DFT results

BeZnSi₂P₄ in I-4, Coᵢ center by the study of a defect (r²SCAN, against HSE06's band edges) -> defect formation energy for a midgap Fermi level, minimized over the allowed atomic chemical potentials 2.40 eV, interstitial E_f at EF = Eg/2 (elemental chemical potential) 1.82 eV
CdBeTe₂ in Pna2₁, Cu_Cd center by the study of a defect (r²SCAN+rVV10, against HSE06's band edges, with one trapped carrier's self-interaction removed) -> defect formation energy for a midgap Fermi level, minimized over the allowed atomic chemical potentials -0.30 eV
Al2SnO5 in Cmcm, Co on Sn's site by the study of a defect (r²SCAN, against HSE06's band edges) -> defect formation energy for a midgap Fermi level, minimized over the allowed atomic chemical potentials 0.89 eV
YSc₅N₆ in C2/m, Hf_Sc center by the study of a defect (r²SCAN, against HSE06's band edges) -> defect formation energy for a midgap Fermi level, minimized over the allowed atomic chemical potentials -1.06 eV
hatchite (TlAgPbAs₂S₅), Pd_As center by the study of a defect (r²SCAN+rVV10, against HSE06's band edges) -> defect formation energy for a midgap Fermi level, minimized over the allowed atomic chemical potentials 1.40 eV
Ag2CdGeS4 in Pna21, Fe on Ge's site by the study of a defect (r²SCAN, against HSE06's band edges) -> defect formation energy for a midgap Fermi level, minimized over the allowed atomic chemical potentials 0.71 eV
Ag₆GeO₄(SO₄) in I4₁/amd, Bi_Ge center by the study of a defect (r²SCAN, against HSE06's band edges) -> defect formation energy for a midgap Fermi level, minimized over the allowed atomic chemical potentials 2.44 eV, mid-gap defect formation energy minimised over sites and allowed chemical potentials 2.44 eV
HfO2 in Pca21, interstitial As by the study of a defect (r²SCAN, against HSE06's band edges) -> defect formation energy for a midgap Fermi level, minimized over the allowed atomic chemical potentials 7.03 eV, interstitial E_f at EF = Eg/2 (elemental chemical potential) 7.03 eV
3C-SiC, Ir_Si center by the study of a defect (r²SCAN, against HSE06's band edges) -> defect formation energy for a midgap Fermi level, minimized over the allowed atomic chemical potentials 4.19 eV
Cu₂ZnGeTe₃S in Cm, Naᵢ center by the study of a defect (r²SCAN+rVV10, against HSE06's band edges) -> defect formation energy for a midgap Fermi level, minimized over the allowed atomic chemical potentials 1.29 eV, interstitial E_f at EF = Eg/2 (elemental chemical potential) -0.46 eV
SnGe₄Te₄Se in R3m, Li_Sn center by the study of a defect (r²SCAN, against HSE06's band edges) -> defect formation energy for a midgap Fermi level, minimized over the allowed atomic chemical potentials -0.19 eV
tetragonal SrHfO₃ in I4/mcm, K_Sr center by the study of a defect (r²SCAN, against HSE06's band edges, with one trapped carrier's self-interaction removed) -> defect formation energy for a midgap Fermi level, minimized over the allowed atomic chemical potentials -0.92 eV
Mg₆NiO₈ in Fm-3m, N_O center by the study of a defect (r²SCAN, against HSE06's band edges) -> defect formation energy for a midgap Fermi level, minimized over the allowed atomic chemical potentials 5.17 eV, mid-gap defect formation energy minimised over sites and allowed chemical potentials 5.17 eV
ordered CdTe₀.₅Se₀.₅ in P-4m2, Tl_Cd center by the study of a defect (r²SCAN+rVV10, against HSE06's band edges, with one trapped carrier's self-interaction removed) -> defect formation energy for a midgap Fermi level, minimized over the allowed atomic chemical potentials 0.44 eV
Zn₃BeO₄ in I-42m, N_O center by the study of a defect (r²SCAN, against HSE06's band edges) -> defect formation energy for a midgap Fermi level, minimized over the allowed atomic chemical potentials 2.60 eV
Ag₂CuPSe₄ in I-4, Niᵢ center by the study of a defect (r²SCAN, against HSE06's band edges) -> defect formation energy for a midgap Fermi level, minimized over the allowed atomic chemical potentials 1.42 eV, interstitial E_f at EF = Eg/2 (elemental chemical potential) 0.62 eV